Simulation summary

YHf2Ir2 [I4/mmm], (102) surface by r2SCAN meta-GGA => surface energy 1.77 J/m2
Cr2GeO6(391) [Cmmm] by r2SCAN meta-GGA => surface energy 1.16 J/m2
Fe5Co4Si(100) [Cmmm] by r2SCAN meta-GGA => surface energy 2.53 J/m2
InGaN2 [R3m], (01-18) surface by r2SCAN meta-GGA => surface energy 1.59 J/m2